First-principles data

We ran DFT (PBEsol) on the CsCl-type NiAl Σ3 (111)[1-10] symmetric tilt boundary with Co replacing Al (7.04 solute atoms per nm²) and found that its Co dopant magnetic moment is 1.39 μ_B.

When Co at the symmetric (10-11)[1-210] tilt GB in Ru (hcp) (substituting for Ru, 7.6 solute atoms per nm²) is calculated with DFT (r2SCAN) (remark: the functionals differ on the solute's moment), the Co dopant magnetic moment is 1.53 μ_B.

When Co at the Σ9 (114)[1-10] symmetric tilt boundary in face-centred cubic Cu (substituting for Cu, 3.69 solute atoms per nm²) is calculated with DFT (LDA) (remark: a lower structure may exist; the solute's site lies off the boundary plane), the Co dopant magnetic moment is 1.49 μ_B.

We ran DFT (PBEsol) on Co at the Σ5 (310)[001] symmetric tilt grain boundary in fcc Rh (substituting for Rh, 4.38 solute atoms per nm²) (remark: the solute changed the boundary's structure) and found that its Co dopant magnetic moment is 1.67 μ_B.